First-principles data

[r²SCAN+rVV10] Q³ α-cristobalite SiO2(101) surface (4.9 SiOH nm⁻²), band of the bend of OH bonded to Si (mixed with the Si-O stretch of OH bonded to Si; motion of the slab's own bonds; 5 modes per cell) at the reacting site after the step O-MoOCl3* + NH3 → O-MoOCl2(NH2)* + HCl (earlier: MoOCl4 binds at O-H and loses Cl as HCl), simulation cell of 1.6 nm² (remark: such values missed their lab check in r2SCAN+rVV10; the product may have lower forms): harmonic wavenumber of the band's lowest mode = 953 cm-1, harmonic wavenumber of the band's highest mode = 998 cm-1, harmonic wavenumber (as seen by a field normal to the surface) = 992 cm-1, harmonic wavenumber (as seen by a field parallel to the surface) = 978 cm-1